{"compound": "W", "space_group": "Im-3m", "system": "randomly placed Ag atoms on W sites, 12.0 per 100 lattice sites", "method": "LDA on PBEsol geometries", "g(E_F), electronic density of states per atom at the Fermi level [states/(eV atom)]": 0.55}